Task: estimate the r2SCAN+rVV10 result for the band of the antisymmetric deformation of CH3 bonded to O (6 modes per cell) at the reacting site before the step O-H* + O-Hf(OMe)3* → (O)2Hf(OMe)2* + MeOH (earlier: Hf(OMe)4 monomer binds at O-H and loses OMe as MeOH) on amorphous SiO₂ surface carrying 4.1 × 10¹⁴ OH/cm² (cell covering 1.5 square nanometres) (remark: such values missed their lab check in r2SCAN+rVV10; one small patch, and a learned potential made the glass).
Answer: intensity-weighted ⟨ν̃_harm⟩ 1488 cm^-1 and harmonic frequency of the deuterated isotopologue (D replacing H) 1072 cm^-1

Task: estimate the r²SCAN result for a Zn atom (bonded to 4 O at 1.97 to 2.09 Å) in amorphous In-Zn-O with In:Zn = 2:1 (melt-quench model no. 3, without defects) (remark: such values missed their lab check; a learned potential made the glass; the sign means little, as η is near 1).
Answer: C_Q(⁶⁷Zn) 21.4 MHz and electric-field-gradient (EFG) asymmetry η 0.99

Q: What does r2SCAN+rVV10 give for the reaction Mg-O + HF → Mg-F + H-O of one molecule with one Mg-O bond in MgAl₂O₄ with an amorphous structure (at one 2.12 Å bond picked for a low product, with the attacked Mg bonded to 5 O, and the leaving O to 1 Al and 3 Mg at angles of 83°, 88° and 128° to the bond, before the molecule comes) (remark: a learned potential made the glass)?
A: The net Bader charge of the magnesium atom under attack is 1.70 e and the QTAIM charge of the leaving O atom is -1.65 e.

Q: What does HSE06 give for the Hᵢ-V_{N} associate in β-trisilicon tetranitride (space group No. 176) (nitrogen site having 3 silicon neighbours, mean distance 1.73 Å, excess of spin-up over spin-down worth 1 μB at charge +1 and 0 μB at charge 0, charge 0 relaxed to a metastable form) (remark: one charge is never the lowest (negative U); such barriers missed their lab check, and real ones can be far lower)?
A: The activation barrier for capture of an electron at charge +1, Marcus model is 1.12 eV, the classical hole trapping barrier from configuration-coordinate potential energy curves, defect charge 0 before capture is 0.05 eV and the Marcus barrier for hole capture in charge state 0 is 0.02 eV.

Q: What does RPBE//rev-vdW-DF2 give for SiH₂N(CH₃)₂(ads) on TiSi₂(111) (C54 phase, Si termination) with a precoverage of 8.8 Si/nm² (1.36 nm² of surface per periodic cell) (remark: the same calculation in rev-vdW-DF2 missed its lab check on clean surfaces)?
A: The formation energy w.r.t. CH₄(g) + NH₃(g) + SiH₄(g) + H₂(g) is 1.81 eV and the change in adsorption energy relative to the clean surface (positive = weaker binding) is 0.05 eV.

Task: estimate the r2SCAN+rVV10//rev-vdW-DF2 result for AlI₃* → AlI₂* + I* on F-precovered, Al-terminated Al₃Ti(110) (15.0 F/nm²) (1.4 nm² of surface per periodic cell) (remark: the same calculation in rev-vdW-DF2 missed its lab check on clean surfaces' barriers; the layer has a lower arrangement that the search missed; the surface itself rearranges; the layer rearranges into a higher form than its reference, and a lower one may exist; may include a further rebuilding of the surface; only an estimate, as no saddle converged; it binds differently on the clean surface).
Answer: coverage-induced shift of the transition-state energy from its clean-surface value, both relative to the gas phase 2.49 eV

Task: estimate the result of a mean-field microkinetic model on rev-vdW-DF2 (worse than guessing on published processes) for thermal ALD of TiN on N/Ti-terminated TiN(100) from TiI4, then (CH3)3CNH2 (doses: 10 Pa for 2 s then 100 Pa for 10 s, with 5 s purges) (remark: this model missed its lab check; the model lacks some of a nitride's states, so a lack of growth may be false; no growth of TiN; that may be false, as this functional puts deposition too far uphill).
Answer: net growth per cycle (GPC) of N at 400 °C 0.0065 atoms/nm² and net growth per cycle (GPC) of Ti at 400 °C 0.0065 atoms/nm²

Q: What does r2SCAN+rVV10 give for Si-substituted wurtzite Al₀.₇₅Sc₀.₂₅N (cation-site fraction 6.25%) with compensating cation vacancies (cation-site fraction 2.08%) (ε = -3% (biaxial), (0001) film, Al₃₂Sc₁₂Si₃N₄₈ SQS supercell, collective wurtzite-to-wurtzite inversion via the layered-hexagonal geometry)?
A: The average displacement of the anions with respect to the cations is 1.226 Å and the average dynamical charge per anion along the switching path is -2.91 e.